First-principles data

Crystal, Space group, Case, Method, Remark, Result
third intermediate in the aqueous cleavage of the In-As bond of In(OH)2(H2O)-AsH2 (a cluster model of InAs) by water (helped by NH3), -, "3 further explicit waters, etchant at 1 mol/L, a path on which the metal first binds the new group; at this point: with the bond whole and no new group other than water on the metal", ωB97M-V/SMD//B3LYP-D4, -, In-As Wiberg bond order (bond to the leaving group) 0.30; intrinsic atomic orbital charge on the central In 1.49 e; intrinsic atomic orbital charge on the leaving As 0.22 e
isolated Sr⁰–Hf⁰ atom pair, -, "lowest state identified, atoms colliding head-on, vs. initial relative kinetic energy", scalar-relativistic Hartree-Fock, not checked against measurements, distance of closest approach (at 300 eV) 0.939 Å; distance of closest approach (at 1000 eV) 0.690 Å; distance of closest approach (at 3000 eV) 0.510 Å
amorphous oxide with a metal composition of In:Ga:Zn = 2:1:1, -, "O atom (bonded to 2 In, 1 Ga and 1 Zn at 1.89 to 2.49 Å), defect-free quenched configuration #7", r2SCAN with semicore states, such values missed their lab check; a learned potential made the glass, quadrupole coupling C_Q of ¹⁷O 5.00 MHz
hydroxylated monoclinic HfO2(-111) with 2.3 terminal and 2.3 bridging OH/nm², -, "reaction Ru(chd)(CO)3 → Ru(chd)(CO)2* + CO (neutral ligand's displacement; chd = 1,3-cyclohexadiene), cell cross-section 1.31 nm² parallel to the surface", HSE06-D3(BJ)//r2SCAN+rVV10, not checked against measurements, "adsorption energy before reaction (negative if bound) -1.02 eV; reaction energy (from the separated reactants to the separated products) 0.22 eV; reaction energy (from the separated reactants to the separated products, at the best site found) 0.08 eV; reaction energy (from the separated reactants to the adsorbed products, before desorption) -0.02 eV; desorption energy of the gaseous product 0.24 eV"
amorphous oxide with a metal composition of In:Ga:Zn = 10:1:1, -, "In atom (with a share of the trapped electrons; neighbours O at 2.05, 2.15 and 2.28 Å; nearest metal In at 2.88 Å; 1.3 Å from the defect) at an O vacancy (charge 0; the missing O was bonded to 3 In; nearest metals In at 1.3 Å, In at 1.9 Å, In at 2.5 Å, In at 3.6 Å and In at 3.6 Å)", r2SCAN meta-GGA, "such values missed their lab check, which had only other elements; a learned potential made the glass; includes a lasting rearrangement of the glass", quadrupole coupling C_Q of ¹¹⁵In 301 MHz; field-gradient asymmetry η 0.37
amorphous form of Mo2C, -, ISPIN = 1, PBEsol on rescaled r2SCAN cells, not checked against measurements; a learned potential made the glass, density 9.19 g/cm³
the gas-phase ion-pair formation e⁻ + HfCpMe → HfMe⁺ + Cp⁻ + e⁻, -, -, B2GP-PLYP-D3(BJ)//ωB97X-D3(BJ), not checked against measurements, thermochemical threshold energy at 0 K 9.01 eV
Cl-covered Si(001)-2×1 with rebonded SB steps, -, "reaction SiCl2(g) + Cl* → SiCl3* (insertion in a surface bond) at a surface Si atom that is rebonded to a step, 4.73 nm² cell", HSE06-D3(BJ)//r2SCAN+rVV10 with a ωB97M-V cluster correction, not checked against measurements, adsorption energy before reaction (negative if bound) -0.56 eV; reaction energy (from the separated reactants to the product) -1.87 eV
gas-phase dissociative electron attachment e⁻ + Ta(vinyl)Cl4 → TaCl4⁻ + C2H3, -, -, B2GP-PLYP-D3(BJ)//ωB97X-D3(BJ), not checked against measurements; a ground state's spin is unsure, thermochemical threshold energy at 0 K 1.13 eV
gas-phase ion-pair formation e⁻ + TiF4(NCMe) → TiF3(NCMe)⁺ + F⁻ + e⁻, -, NCMe: acetonitrile, ωB97M-V//ωB97X-D3(BJ), not checked against measurements, thermochemical threshold energy at 0 K 8.87 eV
rutile GeO2, P42/mnm, H on O's site, r2SCAN with HSE06 band edges, a further charge may be stable; this method missed its lab check, highest stable charge 1 e; lowest stable charge 0.00 e
non-crystalline SiO2 carrying 4.1 OH per nm² of surface, -, "surface O atom (bonded to H and Si, and to Zr of the adsorbate; donating an H bond to O; 1.3 Å below the adsorbate-free surface's top heavy atom; one of 2 alike) beside intact adsorbed ZrCl4, coverage = 0.69/nm2", r2SCAN+rVV10, "one small patch, and a learned potential made the glass; the surface is metastable, as it has a lower form", bond length O-H 0.97 Å; bond length O-Si 1.66 Å; bond length O-Zr (to the adsorbate) 2.38 Å; hydrogen-bond length from H to its acceptor (donated to O) 1.99 Å